First-principles data

Compound & Space group & Functional & Result \\
\hline
Ca$_{2}$RhCuSn$_{4}$ & Amm2, orthorhombic & r2SCAN & ρλ along the worst axis 21.1 ×10⁻¹⁶ Ω m² \\
Bi5O7(NO3) & P21/c & r2SCAN & principal component of the electric field gradient at the nitrogen site 0.36 ×10²¹ V/m²; EFG asymmetry parameter η at the N site 0.04; magnitude of e²qQ/h at the N site 0.177 MHz; position of the highest-frequency peak in the nitrogen NQR spectrum 0.135 MHz \\
Y$_{3}$CoNi$_{8}$ & R$\bar{3}$m, rhombohedral & r2SCAN & bulk elastic modulus 137 GPa \\
K2LiIrF6 & Fm-3m & r2SCAN shifted to the HSE06 gap & long-wavelength index of refraction 1.55; ε$_{inf}$ 2.41; RI at 589 nm 1.56; V$_{d}$ 76; photon energy at which the direct absorption coefficient reaches 1 μm⁻¹ 4.88 eV; computed onset–gap separation (E$_{onset}$ − E$_{gap}$) 0.28 eV \\
Y$_{5}$HfIr$_{6}$ & Cmmm, orthorhombic & r2SCAN & enthalpy of formation -0.9 eV/atom \\
Mn2RuRh & P4/mmm & r2SCAN & real relative permittivity (n² − k²) at 633 nm -6.6; imaginary part of the dielectric constant at a wavelength of 633 nm 22 \\
C$_{20}$H$_{14}$Cl$_{2}$N$_{2}$ & P$\bar{1}$, triclinic & HSE06 & computed minimum direct band gap 4.49 eV; computed band gap with SOC 4.49 eV \\
C14H6CaCuN2O8 & P21/c & r2SCAN+rVV10 & effective valence band density of states (300 K) 8.9e+20 per cm³; valence-band separation E$_{v1}$ − E$_{v2}$ within the VBM spin channel 0.00 eV; energy separation between the spin-up and spin-down valence-band maxima 0.57 eV \\